First-principles data

Si-doped polar orthorhombic ZrO2 (Pca2₁) with Si on 6.25% of cation sites, (001) film, -1% biaxial strain, one Zr30Si2O64 SQS
functional: r²SCAN+rVV10
average QTAIM atomic charge of Si: 3.31 e
average QTAIM atomic charge of Zr: 2.69 e
average QTAIM atomic charge of O: -1.36 e